DFT results

ZrNbSi2Bi2 (P4mm) by PBEsol => V/N 20 Å³ per atom
Co6Hf2B (Fm-3m) by MACE-MPA-0 (machine-learned potential) (remark: without LO-TO splitting) => ω_max(Γ) 571 cm⁻¹
PdPt5Ta4 (P4/mmm) by PBEsol => V/N 16 Å³ per atom
TaZrHfSe6 (Cm), cell parameters taken from HfZrTaS6 by vdW-DF-C09 => average DOS within approximately ±0.2 eV of the Fermi level 0.315 states/eV per atom
Mg2PbSe2Te (Immm), uniaxial strain ∥ [001]: +2.25%, transverse dimensions constant by HSE06 => mean nearest-neighbour distance 2.802 Å, shortest Mg–neighbor distance in the first coordination shell 2.676 Å, distance from magnesium to the furthest atom in its first coordination sphere 3.058 Å
Hf2B3C (Imm2), -2% [010] uniaxial strain by PET-OMat-S (machine-learned potential) => V/N 10 Å³ per atom
TlMnF3 (Pm-3m), -2% uniaxial strain along [001] by AM05 => largest single-site spin moment (m_max) 4.506 μ_B; vs measured: unstrained TlMnF3 (cubic perovskite, Pm-3m): ordered moment 4.9 μB (for Mn, 4.2 K, neutron diffraction)
SnFe7 (I4/mmm) by r2SCAN => heat of formation 0.0 eV per atom